DFT results

When Sc$_{8}$Au$_{6}$InSn (C2/m, monoclinic) is calculated with rMS-RPBEl, the density of states within about 0.4 eV of the Fermi level is 0.697 states/eV per atom.
We ran OFR2 on VPt$_{2}$ (I4$_{1}$/amd, tetragonal) and found that its density of states within about 0.4 eV of the Fermi level is 0.932 states/eV per atom.
When HfZr$_{7}$B$_{4}$N$_{4}$ (Cm, monoclinic) is calculated with r2SCAN, the density of states within about 0.4 eV of the Fermi level is 0.278 states/eV per atom.
We ran WC+SOC on RuRh$_{2}$In$_{3}$ (I4/mmm, tetragonal) ((001) plane strained biaxially by +2.25%) and found that its density of states within about 0.4 eV of the Fermi level is 0.396 states/eV per atom.
We ran r2SCAN on Hf8NiAu3 (P4/mmm) and found that its density of states within about 0.4 eV of the Fermi level is 0.499 states/eV per atom.
We ran r²SCAN+D3(BJ) on VZrPt$_{2}$S$_{8}$ (P3m1, trigonal) (at p = 1 GPa) and found that its density of states within about 0.4 eV of the Fermi level is 0.269 states/eV per atom, its spin polarisation near the Fermi level is 67.72 % and its largest spin moment on one atom is 1.402 μB.
When LaTlS$_{2}$ (P2/m, monoclinic) (P2/m ordering, 67% unlike pairs) is calculated with r2SCAN, the density of states within about 0.4 eV of the Fermi level is 0.268 states/eV per atom and the energy relative to the R-3m order is 207.5 meV/atom.
We ran HSE12s on SrCu$_{4}$Sn$_{2}$ (I4/mcm, tetragonal) and found that its density of states within about 0.4 eV of the Fermi level is 0.242 states/eV per atom.